At the DFT (PBEsol) level, ordered PbS0.4Se0.6(010) [#71] (12.1 Å film) shows a surface energy of 0.2 J/m2.